1. orthorhombic RuNiSi2 (space group Pmn21, orthorhombic): DFT (PBE) atomic volume 13.0 Å3/atom
2. tetragonal MnFeNi (space group I4mm, tetragonal): rVV10 (remark: not the ground state; doubtful: the run may have ended in a false, metastable or unconverged electronic or spin state) total magnetic moment per atom 1.23 μB/atom
3. monoclinic AlGaPSb (space group Pm, monoclinic), (1+1) SL: DFT (LDA) atomic volume 23.8 Å3/atom
4. trigonal In2MnAlO6 (space group P-3m1, trigonal), (2+2) SL: DFT (r2SCAN) DOS near E_F (about ±0.4 eV) 0.063 states/eV per atom, spin polarization near the Fermi level 88.44 %, highest spin magnetic moment among all atomic sites 3.712 μB